Simulation summary

With LAK on r2SCAN geometries, we obtain for an O atom (bonded to 2 In and 2 Zn; 2.85 Å from the defect) at an O vacancy holding one H (charge +1; as H on metal; the missing O was bonded to 1 In and 2 Zn; nearest metals Zn at 1.9 Å, In at 1.9 Å, Zn at 2.4 Å, In at 3.4 Å and In at 3.5 Å) in a-InZnO (In:Zn = 2:1) (remark: such values missed their lab check; a learned potential made the glass) a ¹⁷O quadrupole coupling C_Q (eQV_zz/h) of 3.67 MHz.

Calculations on Ag on Ti's site in tetragonal SrTiO3 in I4/mcm (charge -1, spin 1, about C1 symmetry, nucleus: Ti with 6 O at 1.84 to 2.06 Å, 3.9 Å from the atom with the most spin, mean of 3 alike) with DD-PBE0 on HSE06 geometries (remark: not checked against measurements; some of the distortion may be the host's own) yield a quadrupole coupling constant eQV_zz/h for titanium-47 of -15.0 MHz.

With binary-encounter-Bethe (BEB) theory on G0W0 levels//ωB97X-D3(BJ), we obtain for gaseous RuH(PF3)4 (name: hydridotetrakis(trifluorophosphine)ruthenium) (remark: not checked against measurements) an electron-impact TICS at 10 eV of 0.165 Å², an electron-impact TICS at 12 eV of 0.731 Å², an electron-impact TICS at 15 eV of 2.11 Å², an electron-impact TICS at 20 eV of 5.86 Å², an electron-impact TICS at 30 eV of 14.7 Å² and an electron-impact TICS at 50 eV of 23.9 Å².

Calculations on the isolated neutral Lu–Ta diatomic system (lowest-energy state found, ratio of the interatomic potential to the unscreened nuclear repulsion) with scalar-relativistic r2SCAN (remark: not checked against measurements) yield a V(r)/[Z₁Z₂e²/(4πε₀r)] at a separation of 0.4 Å of 0.0528, a V(r)/[Z₁Z₂e²/(4πε₀r)] at a separation of 0.45 Å of 0.0413, a V(r)/[Z₁Z₂e²/(4πε₀r)] at a separation of 0.5 Å of 0.0324, a V(r)/[Z₁Z₂e²/(4πε₀r)] at a separation of 0.6 Å of 0.0199, a V(r)/[Z₁Z₂e²/(4πε₀r)] at a separation of 0.7 Å of 0.0124 and a V(r)/[Z₁Z₂e²/(4πε₀r)] at a separation of 0.8 Å of 0.00796.

With RPBE, we obtain for interstitial N next to a vacancy of Al in Al3Zr in I4/mmm (vacancy on the 4e Al site, D023 structure) (remark: not checked against measurements) a relative formation energy of N (most stable site = 0) under extreme Al-rich conditions, at which a native defect forms at no energy cost of 1.67 eV, a relative formation energy of N (most stable site = 0) under extreme Zr-rich conditions, at which a native defect forms at no energy cost of 0.13 eV and a relative formation energy of N (most stable site = 0) at chemical potentials midway between the two limits of 0.54 eV.

Calculations on the band of the antisymmetric deformation of CH3 bonded to Si (6 modes per cell) at the reacting site before the step O-H* + HfCl4 → O-HfCl3* + HCl on α-cristobalite SiO2(101) with 2.4 OSiMe3 and 2.4 OH per nm² (1.6 nm² cell) with r2SCAN+rVV10 (remark: such values missed their lab check in r2SCAN+rVV10; one of several forms of this termination) yield a position of the band's lowest-lying mode in the harmonic approximation of 1433 cm^-1 and an ω_harm (highest mode of the band) of 1455 cm^-1.

With LAK on r2SCAN geometries, we obtain for InSb (F-43m) at a substitutional Sn doping level of 4.5×10²⁰ cm⁻³ (In-site dopant fraction x = 3.12%) (periodically repeated neutral impurity, at the pure host's r2SCAN+rVV10 lattice constants, SOC not included) (remark: the same calculation in HSE06 missed its lab check) a computed host band gap change from the same number of free electrons alone (jellium countercharge, no dopant atoms) of -0.005 eV.

Calculations on the recoil ejection of Si from the surface of Cl/Si(100)-(2×1) (two Cl per dimer, one on each atom) (outward kick perpendicular to the surface on the Si atom (4 Si-Si surface bonds, 3.15 Å below the top atom), 1.18 nm² supercell at 0 K) with HSE06 on r2SCAN geometries (remark: the same calculation in r2SCAN missed its lab check on differences between elements' cohesive energies) yield an E_removal (neutral Si to infinite separation, unrelaxed) of 9.05 eV.

With rev-vdW-DF2 with HSE06 band edges, we obtain for Cu replacing Mg in ordered Mg₀.₂₅Zn₀.₇₅Se in P4̄3m (ordered compound, μi set to the pure elements) (remark: not checked against measurements) a defect formation energy at mid-gap of 2.51 eV and an equilibrium charge state for a mid-gap Fermi level of -1 e.

With harmonic transition-state theory on RPBE//rev-vdW-DF2, we obtain for the reaction Ru(cymene)(chd)* → Ru(cyclo[C(CH(CH3)2)CHCHC(CH2)CHCH])(chd)* + H* on Ru(0001) precovered with 5.0 O per nm² (1.59 nm² cell, chd: 1,3-cyclohexadiene, cymene: p-cymene) (remark: may be too fast, as any rise to the separated fragments isn't counted; the reactant is unbound in this method, so this means little) a 200 °C forward rate constant, log10(k/s⁻¹) of -0.1, a 300 °C forward rate constant, log10(k/s⁻¹) of 2.1 and a 400 °C forward rate constant, log10(k/s⁻¹) of 3.7.

With r2SCAN+rVV10, we obtain for the removal of one surface atom as Pd(g) on bare Pd(111) following chlorine adsorption, 3.8 × 10¹⁴ cm⁻² Cl added (cell area 0.79 nm²) (remark: not checked against measurements; an upper bound; its electronic state is in doubt; r2SCAN+rVV10's magnetism here may be an artefact) a lowest removal energy found among the sites, with any ligands supplied by the surface of 5.26 eV.

With RPBE, we obtain for O diffusion along the coincidence interface of Cu(111) with C-terminated 3C-SiC(-1-1-1) (matched at 13:9 surface cells, rotated by 13.9°, SiC strained by -1.4% and -1.4%) (remark: the same calculation in r2SCAN missed its lab check; an idealized interface) a diffusion barrier of interstitial O along [1̄01] of 1.14 eV and a diffusion barrier of interstitial O along [12̄1] of 1.14 eV.

With r2SCAN ΔSCF on r2SCAN+rVV10 geometries, we obtain for a surface Rh atom (bonded to 9 Rh, and to Cl of the adsorbate; 0.1 Å above the adsorbate-free surface's top heavy atom; one of 4 alike) beside intact adsorbed MoCl5 on clean (111) surface of rhodium (at a coverage of 1.01/nm²) (remark: its lab check passed, but had no case like this; includes a rearrangement of the slab) a Rh 3d5/2 core-level binding energy (CLBE, Fermi-level reference, aligned to one measured peak) of 306.88 eV, a ΔEB(Rh 3d5/2) relative to the substrate line of -0.34 eV, a Rh 3d5/2 XPS shift due to initial-state effects, measured from the substrate's own peak of -0.42 eV and a final-state (screening) contribution to the Rh 3d5/2 binding energy shift from the substrate line of 0.08 eV.

With rev-vdW-DF2, we obtain for the reaction Hf(NH3)CpCl3* → Hf(NH2)CpCl3* + H* on Hf/N-terminated HfN(100) (remark: this method missed its lab check; an adsorbate's ring lies on the surface, and has nearly left its metal; the barrier may be far too high, as the path may not begin at the reactant's lowest pose) an Ea from the adsorbed reactant of 1.85 eV.

With r2SCAN + harmonic transition-state theory, we obtain for a regular Si-O bond in the interfacial region of orthorhombic Hf₀.₅Zr₀.₅O₂(100) on amorphous SiO₂ (0.6 Å into the amorphous SiO2 from interface 1, total charge 0, reaction: Si-O + HCl → Si-Cl + H-O) (remark: one path at one site in one model; only H's modes are counted, with one too many at the saddle; no tunnelling; not checked against measurements) a kH/kD for the forward reaction at 125 °C of 0.5, a kH/kD for the forward reaction at 400 °C of 0.7, a factor by which the reverse reaction is faster with hydrogen than with deuterium at 125 °C of 1.1 and a factor by which the reverse reaction is faster with hydrogen than with deuterium at 400 °C of 1.1.

With PBE0-D3(BJ)//ωB97X-D3(BJ), we obtain for gaseous WF5(NiPr2) (name: (diisopropylamido)pentafluorotungsten) (remark: not checked against measurements) a vertical ionisation energy (VIE) of 9.59 eV, an E(neutral) − E(anion) with both at the neutral equilibrium geometry of 2.07 eV, an adiabatic EA of 2.46 eV and an anion VDE of 2.89 eV.